TlFeB2O6 (R-3) by r²SCAN (remark: not the ground state) → frequency of the lowest Γ-point optical mode (negative values denote imaginary frequencies) 140.6 cm^-1
YPdAs (P6_3mc) by HSE → frequency of the lowest Γ-point optical mode (negative values denote imaginary frequencies) 74.92 cm^-1
Pb3HgS4 (P4/mmm) by HISS → frequency of the lowest Γ-point optical mode (negative values denote imaginary frequencies) -70.01 cm^-1
NaRuF6 (R-3), +1% biaxial strain in the (0001) plane by r²SCAN (remark: doubtful: two programs disagree under PBEsol) → frequency of the lowest Γ-point optical mode (negative values denote imaginary frequencies) 79.28 cm^-1
Mg3CdSSeTe2 (Cm), at 3 GPa by GGA-PBEsol → frequency of the lowest Γ-point optical mode (negative values denote imaginary frequencies) 43.80 cm^-1, average ε_∞ 5.739, directionally averaged long-wavelength refractive index 2.396
Ga2Al2As3Sb (Cmm2) by r²SCAN → frequency of the lowest Γ-point optical mode (negative values denote imaginary frequencies) 72.85 cm^-1
InAlPAs (Pmm2) by HSE → frequency of the lowest Γ-point optical mode (negative values denote imaginary frequencies) 51.88 cm^-1
Ni2B (I4/mcm), -1% biaxial strain in the (001) plane by HSE03 → frequency of the lowest Γ-point optical mode (negative values denote imaginary frequencies) 123.1 cm^-1
AgCuSb (F-43m) by PET-OMAD-S (machine-learned potential) → frequency of the lowest Γ-point optical mode (negative values denote imaginary frequencies) 91.32 cm^-1
TiMoC (R-3m) by SevenNet-0 (machine-learned potential) → frequency of the lowest Γ-point optical mode (negative values denote imaginary frequencies) 68.45 cm^-1
Er2SbSe (R-3m) by PET-OMat-S (machine-learned potential) → frequency of the lowest Γ-point optical mode (negative values denote imaginary frequencies) 85.35 cm^-1
Al2PSb (R3m), on the lattice of Ga2PSb by r²SCAN → frequency of the lowest Γ-point optical mode (negative values denote imaginary frequencies) 46.15 cm^-1